Calculated properties

DFT-r2SCAN gives Ta₃Nb₂W (P2₁/m) a density of states at the Fermi energy of 1.12 per eV per atom.